Computed values

Within r²SCAN ΔSCF on HSE06 geometries, an Al atom (bonded to 5 O at 1.76 to 2.04 Å; 2.2 Å from the defect's centre; 2.5 Å into the amorphous Al2O3 from the interface) at an O vacancy (charge +2; 1.9 Å into the amorphous Al2O3 from the interface) in a stack of amorphous Al2O3 on amorphous InGa3Zn2O8 (remark: atoms' shifts narrowly missed their lab check; one small model of the interface; the frozen core made Al's shifts 12% off in test molecules) is found to have a core-level Al 2p binding-energy shift (relative to the same atom without the defect) of 1.18 eV.
An Al atom (bonded to 3 O at 1.76 to 1.78 Å and 1 N at 1.89 Å; bonded to the added N; 5.2 Å into the amorphous Al2O3 from the interface) at an O vacancy with added N (charge +1; 5.3 Å into the amorphous Al2O3 from the interface) in a stack of a-Al2O3/a-InGaZn4O7 stack was studied in HSE06 ΔSCF (remark: atoms' shifts narrowly missed their lab check; one small model of the interface; the frozen core made Al's shifts 12% off in test molecules), where its core-level Al 2p binding-energy shift (relative to the same atom without the defect) equals 0.11 eV.
Within PBEsol ΔSCF on r²SCAN geometries, an Al atom (bonded to 1 O at 1.93 Å and 7 Ti at 2.74 to 3.10 Å; 3.1 Å from the defect's centre; in the electrode's outer plane) at a Ti vacancy (in the electrode's outer plane) in a stack of HfO2 (amorphous) contacted on both sides by Ti3AlC(001) (remark: atoms' shifts narrowly missed their lab check; one small model of the interface; the stack's own moments are left out; the frozen core made Al's shifts 12% off in test molecules) is found to have a core-level Al 2p binding-energy shift (relative to the same atom without the defect) of -0.16 eV, an initial-state part of the Al 2p shift (relative to the same atom without the defect) of -0.10 eV and a final-state (screening) part of the Al 2p shift (relative to the same atom without the defect) of -0.06 eV.
Within PBEsol ΔSCF on r²SCAN geometries, Al on Si's site next to F on O's site in Si2N2O (space group Cmc21) (charge 0, atom: Al with 3 N at 1.79 to 1.80 Å and 1 F at 1.83 Å, part of the defect) (remark: such values missed their lab check, which had only other elements) is found to have a core-level Al 2p binding-energy shift (relative to Al on Si's site at charge -1) of 1.55 eV.
An Al atom (bonded to 3 N at 1.85 to 1.88 Å; 2.0 Å from the defect's centre; 3.4 Å into the Al0.25Ga0.75N from the interface at the Ga face (0001) of Al0.25Ga0.75N) at an N vacancy (charge +1; 4.0 Å into the Al0.25Ga0.75N from the interface at the Ga face (0001) of Al0.25Ga0.75N) in a stack of Al2O3 on Al0.25Ga0.75N(0001) was studied in r²SCAN ΔSCF on HSE06 geometries (remark: atoms' shifts narrowly missed their lab check; one small model of the interface; the glass has partly ordered; the frozen core made Al's shifts 12% off in test molecules), where its core-level Al 2p binding-energy shift (relative to the same atom without the defect) equals 0.67 eV.
An Al atom (bonded to 3 N at 1.87 to 1.88 Å and 1 Se at 2.38 Å; bonded to the added Se; 1.0 Å into the Al0.25Ga0.75N from the interface at the metal face (0001) of Al0.25Ga0.75N) at an N dangling bond (backed by two Si and one Al) with Se in place of the N (charge +1; spin moment 1 μB; 1.4 Å into the amorphous Si3N4 from the interface at the metal face (0001) of Al0.25Ga0.75N) in a stack of Si3N4 on the polar faces of Al0.25Ga0.75N was studied in HSE06 ΔSCF (remark: atoms' shifts narrowly missed their lab check; one small model of the interface; the mean of any spin-split line; its carriers may lie in a trap of the stack's own; the frozen core made Al's shifts 12% off in test molecules), where its core-level Al 2p binding-energy shift (relative to the same atom without the defect) equals -0.01 eV.
Within PBEsol ΔSCF on r²SCAN geometries, Sr on La's site in rhombohedral LaAlO3 (space group R-3c) (charge -1, atom: Al with 6 O at 1.89 to 1.92 Å, 3.3 Å from the defect) (remark: such values missed their lab check, which had only other elements) is found to have a core-level Al 2p binding-energy shift (relative to the perfect crystal) of -0.09 eV.
An Al atom (bonded to 5 O at 1.75 to 1.96 Å; bonded to the added O; 2.8 Å into the amorphous Al2SiO5 from the interface at the Ga face (0001) of GaN) at a Ga dangling bond (backed by three N) with added OH (charge 0; 0.2 Å into the amorphous Al2SiO5 from the interface at the Ga face (0001) of GaN) in a stack of Al2SiO5 on GaN(0001) was studied in HSE06 ΔSCF (remark: atoms' shifts narrowly missed their lab check; one small model of the interface; the frozen core made Al's shifts 12% off in test molecules), where its core-level Al 2p binding-energy shift (relative to the same atom without the defect) equals 0.38 eV.